At the ωB97M-V/SMD//B3LYP-D4 level, intermediate 1 in the scission of the Ti-O bond of TiO2 (cluster model Ti(OH)3-OTi(OH)3) by HF in an aqueous medium (no further explicit waters, etchant at 1 mol/L, a path on which the metal first binds the new group; at this point: with the bond whole and a new group other than water on the metal) shows a Ti(central)–O(leaving) Wiberg index of 0.85, an IAO net charge q(Ti) of the central atom of 1.56 e, an IAO partial charge of the leaving oxygen atom of -0.75 e and a Wiberg index of the Ti–F bond just formed of 0.77.